Computed values

* KH (Fm-3m): LAK calculated least direct gap 3.95 eV
* chalcopyrite copper thiogallate: B3LYP isotropic shear modulus 37.3 GPa, isotropic Young's modulus 94.9 GPa, isotropic Poisson's ratio 0.271, elastic constant C11 99.2 GPa, elastic constant C12 51.6 GPa, elastic constant C13 54.6 GPa